First-principles data

With r2SCAN+rVV10, we obtain for the reaction MoCl5 → MoCl4* + Cl* at a full inhibitor layer of acetylacetone (enol) (bound by Hacac → C5H7O2* + ½ H2; 2.5 per nm²), less one molecule per cell, on clean Ru(0001) (slab cell with a surface area of 1.57 nm²) a net Bader charge of the reacting Ru atom at the TS of -0.04 e, a net Bader charge of the reacting Mo atom at the TS of 1.33 e and a net Bader charge of the reacting Cl atom at the TS of -0.54 e.